## Fe_3/AlN(10-10) (clean surface), lowest-energy structure found, unreacted with the surface
r2SCAN+rVV10 results
remark: this method missed its lab check
average adatom–adatom binding energy per atom of the cluster, isolated-adatom reference (positive = attractive): 0.55 eV
dissociation energy for loss of one atom as an isolated adatom: 0.89 eV
E_form per atom (vs. bulk metal): 1.61 eV
mean adsorption energy per atom relative to free atoms (positive = exothermic): 3.27 eV

## surface reaction RuCl2(CO)3* → RuCl(CO)3* + Cl* on aluminum-terminated RuAl(100) precovered with 3.7 C2H5/nm², cell cross-section 1.07 nm^2
harmonic transition-state theory on RPBE//rev-vdW-DF2 results
remark: the layer rearranges into a higher form than its reference, and a lower one may exist; may be too fast, as any rise to the separated fragments isn't counted
log10 of the forward rate constant in s⁻¹ at 200 °C: 6.6
log10 of the forward rate constant in s⁻¹ at 300 °C: 7.7
log10 of the forward rate constant in s⁻¹ at 400 °C: 8.4
log10 of the reactive sticking probability at 300 °C, assuming no blocking by the layer: -1.0

## α-cristobalite SiO2(101) slab with single (Q3) silanols at a coverage of 4.9 nm⁻², O atom (in C8H23OSb2Si2; bonded to C and Sb; accepting an H bond from O) of the adsorbed product of the step O-Sb(OEt)2* + Sb(SiMe3)3 → O-Sb(OEt)(Sb(SiMe3)2)* + SiMe3(OEt) (earlier: Sb(OEt)3 binds at O-H and loses OEt as EtOH), 0.61 nm⁻² coverage
r2SCAN ΔSCF on r2SCAN+rVV10 geometries results
remark: its lab check passed, but had no case like this; the product may have lower forms; less sure, as electrons probably drifted into a level that the hole pulls down
BE(O 1s) relative to E_vac of the surface prior to adsorption (single-line experimental calibration): 537.10 eV
ΔBE(O 1s) vs. the substrate peak: -0.87 eV
O 1s XPS shift due to final-state effects, measured from the substrate's own peak: -1.02 eV

## the reaction Zr(N(CH3)2)3(Cp)* → Zr(N(CH3)2)3* + (Cp)* on Al-terminated D023-ZrAl3(110)
RPBE//rev-vdW-DF2 results
remark: only an estimate, as no saddle converged
TS energy vs. gas-phase reactant: 1.55 eV

## near-interface N vacancy in Si2N2O/Si(001), a-Si2N2O side, 3.3 Å from interface 1, site with 3 Si nearest neighbors
HISS results
remark: one site in one model; shallow levels aren't counted
ground-state charge state in the p-type limit (EF at the Si VBM): 1 e
stable defect charge at the n-type limit of the Si gap (EF = E_CBM): -1 e

## C54 TiSi2 with Sn substituted on Ti sites at the (011) twin boundary, solute coverage of one atom per 1.13 nm², a < b < c setting
RPBE results
remark: not checked against measurements
minimum segregation energy over all sites, relative to a substitutional site in bulk TiSi2 (negative if bound): -0.79 eV

## C_O with added H near the a-HfO2/a-InGa3Zn2O8 interface, in the amorphous HfO2, 0.1 Å away from interface 1
TASK results
remark: one site in one model; one charge is only metastable; the glass itself may hold the carrier; includes a wider rearrangement of the stack; its depth differs with its charge; the same calculation in HSE06 missed its lab check
defect level (+1/0) above EV of a-InGa3Zn2O8: 3.47 eV
defect level (+1/-1) above EV of a-InGa3Zn2O8: 2.81 eV

## first transition state in the aqueous cleavage of the Ta-N bond of TaO(OH)2-NHTaO(OH)2 (a cluster model of the oxidised surface of a nitride of Ta) by HF2⁻, 3 further explicit waters, etchant at 1 mol/L, a path on which the metal first binds the new group; at this point: Ta-F forms
B3LYP-D4/C-PCM results
Ta–N distance to the leaving group: 2.198 Å
magnitude of the imaginary wavenumber: 95 cm-1
forming Ta–F bond distance: 3.044 Å
bond angle between the attacking and departing groups: 95 °